Within r2SCAN+rVV10, orthorhombic Cu2HgSiTe2Se2 (Fmm2) is found to have a shear modulus μ of 23 GPa and an E of 61 GPa.
Within the bands' velocities (r2SCAN, with PBEsol's spin-orbit correction), orthorhombic scandium iridium oxide Sc3IrO (Cmcm) is found to have a plasma frequency ω_p (r²SCAN, with any spin-orbit correction) of 2.04 eV.
Within r²SCAN, orthorhombic neodymium ruthenium boride NdRu2B2 (Fddd) is found to have a relative spread of the superconducting gap over the Fermi surface (r2SCAN, with any SOC correction) of 82 %, a r2SCAN London penetration depth λ_L in the clean limit, including any SOC correction of 84 nm, a coherence length ξ of the defect-free superconductor from r2SCAN, with any correction for spin-orbit interaction of 315 nm, a λ⟨ω²⟩ (r2SCAN, with any SOC correction) of 508 meV² and a logarithmically averaged phonon energy ħω_log of 19.5 meV.
Sr2PBr (R-3m) was studied in HSE, where its computed E_gap equals 2.23 eV.
monoclinic ordered BeSnAs1.5P0.5 (C2) was studied in r²SCAN, where its lattice thermal conductivity along the most conductive direction at 300 K (BTE, r2SCAN) equals 24.91 W m⁻¹ K⁻¹.
Within r²SCAN, the (20-21) surface of CrAs (P63/mmc) is found to have a workfunction of 4.77 eV.
Within r2SCAN+rVV10, triclinic BaSi7P10 (P1) is found to have a formation energy from the elements of -0.38 eV per atom.
Within HSEsol, monoclinic lithium gallium tin selenide LiGaSn2Se6 (Cc) is found to have a low-frequency dielectric constant of 9.4.
tetragonal Cd2GeSe4 (I-42m) was studied in DD-RSH-CAM with spin-orbit coupling, where its computed lowest direct band-to-band transition energy minus band gap in DD-RSH-CAM equals 0.00 eV.
Within r²SCAN, TiAuAl (P63/mmc) is found to have a highest magnetic moment on any atom of 0.81 μ_B, a magnetization of 0.00 T, an abs((N_↑ − N_↓)/(N_↑ + N_↓)) at E_F of 0.00 % and a ferromagnetic stabilization energy relative to the lowest competing magnetic order of -13 meV per magnetic atom.
beta-TiCu3(001) surface was studied in r²SCAN, where its surface formation energy equals 1.93 J/m^2.
Within Boltzmann equation in the hybrid HSE06, tetragonal ordered Mg0.2Hg0.8Te (I-4m2) (remark: k-mesh untested) is found to have an anisotropy factor κ_lat(max)/κ_lat(min) at T = 300 K from the BTE with the HSE06 hybrid functional of 1.31, a smallest principal value of the HSE06 BTE lattice thermal conductivity tensor at 300 K of 0.87 W m⁻¹ K⁻¹ and an average κ_L at 300 K (HSE06, BTE) of 1.05 W m⁻¹ K⁻¹.